DFT results

amorphous In-Ga-Zn oxide (In:Ga:Zn = 5:1:3), O atom (bonded to 1 In, 1 Ga and 1 Zn; 2.67 Å from the defect) at interstitial H (charge +1; as a hydroxyl; nearest metals Zn at 2.2 Å, Ga at 2.4 Å, In at 2.5 Å, In at 2.8 Å and In at 2.9 Å) by LAK on r²SCAN geometries (remark: such values missed their lab check; a learned potential made the glass) → nuclear quadrupole coupling constant C_Q of ¹⁷O 4.74 MHz
Si(111):H with a single H on every topmost Si atom, C atom (in C2H5; bonded to 2 H and C, and to Si of the surface) of reacted C2H4 (turned into C2H5 (with H from the slab, on Si)), surface coverage 0.87 nm⁻² by HSE06 ΔSCF on r²SCAN+rVV10 geometries (remark: other products may be lower) → C 1s XPS peak position on a binding-energy scale zeroed at the adsorbate-free surface's vacuum level and calibrated with one measured line 288.80 eV
NHNH(ads) → 2 NH(ads) on Rh(211) by RPBE//rev-vdW-DF2 (remark: not checked against measurements) → reaction energy for separately adsorbed reactants and products -1.23 eV
bare Cu(111) slab, C atom (bonded to 2 H and 2 C; one of 2 alike) of intact adsorbed BuSH, surface coverage 1.14 nm⁻² by RPBE ΔSCF on r²SCAN+rVV10 geometries (remark: not checked against measurements; the hole is probably overscreened in this small cell) → core-level C 1s binding-energy shift (relative to C bonded to 2 H and 2 C in gaseous BuSH, 1.52 and 1.53 Å from its heavy neighbours, after adding the adsorbate-free surface's work function) -1.03 eV
α-cristobalite SiO2(101) with 4.9 single silanols per nm², reaction O-H* + SiMe3(NC4H8) → O-SiMe2(NC4H8)* + CH4 (first ligand exchange), 1.63 nm² cell by rev-vdW-DF2//r²SCAN+rVV10 (remark: not checked against measurements) → adsorption energy of the reactant before it reacts (negative values mean binding) -0.99 eV, reaction energy with both reactants and products at infinite separation -1.71 eV, E(separated products, best site found) − E(separated reactants) -2.02 eV, energy of reaction from isolated reactants to adsorbed products, before any product desorbs -1.86 eV, desorption energy of the gaseous product 0.15 eV
HfO2 (hafnium dioxide), lattice O atom given an initial recoil energy, monoclinic baddeleyite structure, axes a < b < c, β = 99°, bonded to 3 Hf, 192-atom cell at 0 K, kicked about 3° off the line of one of its bonds, towards that neighbour, 3° from pointing at a bonded neighbour, 68° from the c axis, on a line that passes 0.1 Å from the Hf atom 2.0 Å ahead by r²SCAN molecular dynamics (remark: the pseudopotentials are a few % off in the closest collision) → peak kinetic energy of any non-PKA atom (32.6 eV recoil) 8.1 eV, peak kinetic energy of any non-PKA atom (35.7 eV recoil) 8.9 eV
product complex of the gas-phase ligand exchange Ir(acac)(CO)2 + SiH3N(CH3)2 → Ir(N(CH3)2)(CO)2 + SiH3OC(CH3)(CHC(CH3)(O)), singlet; acac: acetylacetonate by ωB97X-D3(BJ) → separation of the silicon and oxygen atoms between which the reaction forms a bond 1.69 Å, MBO(Si–O) for the bond formed during the reaction 0.98
InGaZnO4 (P2/m), vacancy of In, Ga and Zn ordered in rows, charge -2, spin 1/2, on the In site with 6 O at a mean 2.19 Å, about Cs symmetry, nucleus: Ga with 5 O at 1.86 to 2.21 Å, 4.62 Å from the atom with the most spin, mean of 2 alike by HSE06 hybrid DFT (remark: the isotropic part lacks core polarization) → gallium-69 hyperfine parameter along the principal axis of weakest coupling -2.27 MHz, gallium-69 hyperfine parameter along the principal axis of second-strongest coupling -2.98 MHz, largest-magnitude principal value of the ⁶⁹Ga hyperfine tensor -3.07 MHz
AlN (aluminum nitride), lithium on the aluminum site next to the hydrogen interstitial (Li_Al–H_i), charge 0, Cs but nearly C3v symmetry, atom: the defect's H, with 1 N and 1 Li as neighbours by r2SCAN meta-GGA → bond angle θ(N-H-Li) 175 deg, H···A distance (A = nearest acceptor faced by N–H, here N) 2.53 Å, D···A distance (N–H···N, nearest acceptor faced by the bond) 3.31 Å, N–H···N bond angle for the closest acceptor that N–H points towards 134 deg
a fault with a vector of about [0 -0.15 0.33], which began as the W-rich antiphase boundary on (0 0 1) with displacement vector 1/3[0 0 1] in C11b WSi2 by r2SCAN meta-GGA (remark: not checked against measurements; it slid to another displacement vector as it relaxed) → APBE at the chemical potential of elemental Si 2.411 J m⁻²
amorphous ZrO2 on amorphous Al2O3, O atom (bonded to 1 Al at 1.81 Å and 2 Zr at 2.12 to 2.14 Å; 0.1 Å into the amorphous Al2O3 from the interface) in a stack by PBEsol ΔSCF on HSE06 geometries (remark: atoms' shifts narrowly missed their lab check; one small model of the interface; includes this model's interface dipole) → ΔE_B(O 1s) referenced to the average line position inside the a-ZrO2 layer 0.12 eV, initial-state shift ΔE_B of the O 1s level relative to its mean in the interior of the amorphous ZrO2 -0.24 eV, final-state contribution to the O 1s core-level shift relative to the mean line inside the amorphous ZrO2 0.36 eV
a-Al2O3 (7.2 OH/nm²), reaction [C2H3O2]* + Mo(C6H6)2 → [C2H3O2]Mo(C6H6)* + C6H6 at a full inhibitor layer of acetic acid (bound by AcOH + OH* → C2H3O2* + H2O; 5.4 per nm²), less one molecule per cell,, 1.11 nm² surface unit cell, gas-phase pressure of 10 Pa by transition-state theory on HSE06-D3(BJ)//r²SCAN+rVV10 (remark: not checked against measurements; a lower path may exist; a structure isn't fully relaxed; from a constrained structure, not a true saddle; one patch of a glass that a learned potential made; the constraint may raise the top; the reference layer relaxed to a lower form; the slab has a lower form; the true top may be higher; with estimated vibrations) → log10 of the reaction probability per surface collision at 250 °C -23.4
bare Ru(0001) vs. amorphous Si3N4 (4.3 nm⁻² NH2, 4.3 nm⁻² NH), initial uptake of bis(ethylcyclopentadienyl)ruthenium after the inhibitor benzotriazole (100 Pa; a full layer wherever it stays), at 10 Pa precursor by transition-state theory on optB88-vdW//r²SCAN+rVV10 (no better than guessing on published processes) (remark: r2SCAN+rVV10 missed its lab check on sticking probabilities; first steps on ideal surfaces, not a film's selectivity; one patch of a glass that a learned potential made; the slab has a lower form; this approach missed its lab check on selectivity; uptake on Ru(0001) may be too high; uptake on Si3N4 may be too low) → lg of the substrate-to-substrate uptake rate ratio, Ru(0001) divided by Si3N4, T = 150 °C 69.6, lg of the substrate-to-substrate uptake rate ratio, Ru(0001) divided by Si3N4, T = 250 °C 57.4, lg of the substrate-to-substrate uptake rate ratio, Ru(0001) divided by Si3N4, T = 350 °C 48.9
insertion ScCl3(g) + SiH2(g) → Sc(SiH2Cl)Cl2(g) by CCSD(T)//ωB97X-D3(BJ) (remark: the same calculation in ωB97M-V missed its lab check on transition metals' reaction enthalpies; the bond is only partly broken in the product) → enthalpy of reaction at 298 K -159.8 kJ/mol
aqueous-phase reaction between HF and P(O)(OH)2(OP(O)(OH)2) producing P(O)F(OH)2 and H3PO4, 1 M undissociated species in pure water, implicit solvent only by PBE0-D3(BJ)/SMD//B3LYP-D4 (remark: checked against only a few measurements; the continuum hydrates HF too weakly) → free-energy change ΔG from reactants to products at 25 °C -32.7 kJ/mol
gaseous AsCl2, name: arsenic dichloride by ωB97M-V without VV10//ωB97X-D3(BJ) (remark: not checked against measurements) → mean electronic polarisability at zero frequency 8.91 Å³